Ti₃VSi₄ (Pm, monoclinic) by r²SCAN+rVV10 -> density of states within about 0.2 eV of the Fermi level 0.501 states/eV per atom
ReMoO6 (P4mm), +3% uniaxial strain along [100] by DFT (r2SCAN) -> density of states within about 0.2 eV of the Fermi level 0.167 states/eV per atom
CoNiCuSn (P2₁/m, monoclinic), [001] axis strained uniaxially by -1.5% by vdW-DF-cx -> density of states within about 0.2 eV of the Fermi level 0.997 states/eV per atom, spin polarisation near the Fermi level -47.91 %, largest spin moment on one atom 1.149 μB
211 MAX phase Nb₂AlC, at 12 GPa by DFT-LDA -> density of states within about 0.2 eV of the Fermi level 0.357 states/eV per atom
Na₂PbSn (P6₃/mmc, hexagonal) by DFT (r2SCAN) (remark: doubtful) -> density of states within about 0.2 eV of the Fermi level 0.362 states/eV per atom
CoAl (R-3m), +1.5% uniaxial strain along [11-20], other dimensions held by DFT (PBE) -> density of states within about 0.2 eV of the Fermi level 0.860 states/eV per atom, mean Fermi velocity 3.534 10⁵ m/s, spin polarisation near the Fermi level -33.24 %, largest spin moment on one atom 0.705 μB
NbSi₂CGe₂ (P3m1, trigonal) by DFT (PBE) -> density of states within about 0.2 eV of the Fermi level 0.394 states/eV per atom
ordered Hf₀.₆Zr₀.₄N (R-3m, rhombohedral), (0001)-plane biaxial strain: -1.5%, cell clamped out of plane by WC -> density of states within about 0.2 eV of the Fermi level 0.324 states/eV per atom